{"compound": "Ag3Zn", "space_group": "Pm-3m", "method": "AM05", "lowest zone-center optical phonon frequency (negative if imaginary) [1/cm]": 116.9}
{"compound": "SnSi2", "space_group": "I-4m2", "method": "PBE", "lowest zone-center optical phonon frequency (negative if imaginary) [1/cm]": 65.59}
{"compound": "Ga2CS", "space_group": "P3m1", "system": "+3% biaxial strain in the (0001) plane, other dimensions held", "method": "LDA", "lowest zone-center optical phonon frequency (negative if imaginary) [1/cm]": 100.5}
{"compound": "PbTaCSn", "space_group": "P3m1", "method": "PET-OMat-S (machine-learned potential)", "lowest zone-center optical phonon frequency (negative if imaginary) [1/cm]": 29.93}
{"compound": "rock-salt ScN", "space_group": "Fm-3m", "system": "+1.2% uniaxial strain along [110]", "method": "PET-MAD-S 1.6 (machine-learned potential)", "lowest zone-center optical phonon frequency (negative if imaginary) [1/cm]": 348.1}
{"compound": "natisite-type Li2TiSiO5", "system": "+1.5% biaxial strain in the (001) plane, other dimensions held", "method": "PBEsol", "lowest zone-center optical phonon frequency (negative if imaginary) [1/cm]": -49.40, "direction-averaged optical dielectric constant": 3.589, "zero-frequency electronic refractive index (directional average)": 1.894, "birefringence Δn (ne − no)": -0.071}
{"compound": "RbLaS2", "space_group": "R-3m", "system": "-1.2% biaxial strain in the (10-10) plane", "method": "PBEsol", "lowest zone-center optical phonon frequency (negative if imaginary) [1/cm]": 71.95, "direction-averaged optical dielectric constant": 4.870, "zero-frequency electronic refractive index (directional average)": 2.207}
{"compound": "trigonal Se", "space_group": "P3221", "system": "+2.25% shear strain between [1-100] and [0001]", "method": "PBE+D3(BJ)", "lowest zone-center optical phonon frequency (negative if imaginary) [1/cm]": 126.3}
{"compound": "HfWMo2N4", "space_group": "P3m1", "method": "MACE-MPA-0 (machine-learned potential)", "lowest zone-center optical phonon frequency (negative if imaginary) [1/cm]": 80.25}
{"compound": "Cd2SeS", "space_group": "P-4m2", "system": "-0.75% biaxial strain in the (001) plane", "method": "PBEsol", "lowest zone-center optical phonon frequency (negative if imaginary) [1/cm]": 47.63}
{"compound": "wurtzite BP", "system": "at 2.5 GPa", "method": "GFN1-xTB (tight binding)", "lowest zone-center optical phonon frequency (negative if imaginary) [1/cm]": 190.3}
{"compound": "Cd2TeS", "space_group": "P-4m2", "method": "PBEsol", "lowest zone-center optical phonon frequency (negative if imaginary) [1/cm]": 41.96}